formula & space group & theory & result \\
\hline
hafnium tantalum carbide HfTa$_3$C$_4$ & R$\bar{3}$m, No. 166 & PBEsol & intrinsic (phonon-limited) resistivity along the easy transport direction at room temperature 20.30 μΩ-cm; resistivity anisotropy ρ$_{max}$/ρ$_{min}$ 1.04; square-wire resistivity ρ (w = 8 nm, T = 300 K) 33.6 μΩ-cm \\
NaAgTe & P4/nmm & PBEsol, at 300 K with vibrations & finite-temperature volume V at room temperature (DFT-PBEsol, vibrations included) 25.59 Å^3/atom \\